Calculated properties

At the SevenNet-0 (machine-learned potential) level, Sn₂AgSe₃ in Immm, No. 71 (remark: without LO-TO splitting) shows a highest phonon wavenumber at q = 0 (without LO–TO splitting) of 125 cm⁻¹.
At the DFT-r2SCAN level, NaGaCl3Br in Cc shows a volume per atom of 30 Å3/atom.
At the DFT-r2SCAN level, Sn₂NiCu₂Ag₃ in R3m, No. 160 (external pressure of 16 GPa) shows an a-axis length of 4.341 Å, a unit cell dimension c of 21.46 Å, a calculated density of 10.62 g/cm3, a mean nearest-neighbour distance of 2.561 Å, a min. Cu–1NN distance of 2.499 Å and a maximum first-shell bond length around copper of 3.135 Å.
According to RPA@r²SCAN, fluorite TiO₂ has a formation energy per atom of -2.9 eV per atom. In the lab, TiO2 (phase not stated) shows a formation enthalpy of -939.7 kJ/mol (298.15 K).
According to DFT-PBEsol, ordered Mo₀.₅W₀.₅ in P4/nmm, No. 129 has a density of electronic states g(E) within roughly 0.2 eV on either side of the Fermi level of 0.538 states/eV per atom and an avg. Fermi velocity v_F of 5.064 10⁵ m/s.
According to DFT-r2SCAN, PdK₄P₂ in R3̄m, No. 166 has a calculated density of 2.275 g/cm3, a mean nearest-neighbour distance of 2.883 Å, an a-axis length of 5.536 Å, a unit cell dimension c of 26.79 Å and a mean distance between the palladium site and the 2 closest atoms of 2.247 Å.
At the LAK level, B1 YSe (uniaxial strain ε = -1.6% along [001]) shows a density of electronic states g(E) within roughly 0.2 eV on either side of the Fermi level of 0.500 states/eV per atom, an avg. Fermi velocity v_F of 8.366 10⁵ m/s, an E_strain of 4.002 meV/atom and an applied uniaxial stress (σ > 0 for tension) of -3.149 GPa.
At the DFT-r2SCAN level, SnAg₄Au₅ in P3m1, No. 156 shows a density of electronic states g(E) within roughly 0.2 eV on either side of the Fermi level of 0.263 states/eV per atom.
According to DFT-PBEsol, Hf₂Pb₃S₇ in I4/mmm, No. 139 has a CBM effective mass of 0.27 m₀.
According to WC, W₆TaNb₂ in C2/m, No. 12 has a density of electronic states g(E) within roughly 0.2 eV on either side of the Fermi level of 0.423 states/eV per atom.
At the DFT-r2SCAN level, HfSrF₆ in R3̄, No. 148 shows a formation energy per atom of -4.1 eV per atom.
At the DFT-r2SCAN level, ZnCaAsH in R3̄m, No. 166 shows a computed bandgap energy of 1.1 eV.
According to TASK, WMgO₄ in I4₁/a, No. 88 (remark: doubtful) has a directional harmonic mean hole mass ⟨1/m_h*⟩⁻¹ of 1.809 m₀.
According to DFT-PBEsol, Fe3CoPdIr in P3m1 has a polycrystalline P-wave velocity of 4.568 km s⁻¹, a transverse sound velocity v_t of the polycrystalline aggregate of 1.706 km s⁻¹ and an elastic Debye temperature θ_D of 248.8 K.
According to PET-OMat-S (machine-learned potential), CuAu2AgIn2 in R3m has a formation energy per atom of -0.1 eV per atom.
According to PET-OMat-S (machine-learned potential), Cr₃ZrHf₂N₆ in P6̄2m, No. 189 has a lowest q = 0 optical phonon frequency ν_opt (minus sign if imaginary) of 158.3 cm⁻¹.
According to HSE06+BSE, monoclinic benzene (C₆H₆) in P2₁/c, No. 14 (external pressure of 0.5 GPa) has a binding energy of the lowest Q = 0 exciton of 2.039 eV and an index of refraction n at a wavelength of 589 nm accounting for electron-hole attraction of 1.918.
At the optB88-vdW level, TlLaTe₂ in R3̄m, No. 166 shows a formation energy per atom of -1.2 eV per atom.
At the DFT-HSE06 level, ordered Hg₀.₂Zn₀.₈S₀.₆Se₀.₄ in Imm2, No. 44 shows a volume per atom of 22 Å3/atom.
According to DFT-HSE06, Mo₂Ta₃Nb₄ in P3̄m1, No. 164 (external pressure of 4 GPa) has a volume per atom of 17 Å3/atom.
At the vdW-DF-C09 level, BiBa in P6₃/mmc, No. 194 shows a formation energy per atom of -1.0 eV per atom.
According to DFT-r2SCAN, Pt₂Cr in Cmcm, No. 63 has a net magnetic moment μ of 1.0 μB per atom.
According to DFT-PBEsol, ordered Cd₀.₃₇₅Hg₀.₂₅Zn₀.₃₇₅S in P3m1, No. 156 (uniaxial strain ε = -1% along [0001]) has a CBM effective mass of 0.09 m₀.
According to optB88-vdW, rutile MgF2 in P42/mnm (-3% biaxial strain in the (001) plane, other dimensions held) has a computed minimum direct band gap of 7.205 eV. In experiments on unstrained MgF2 (P42/mnm), the band gap is 12.0 eV.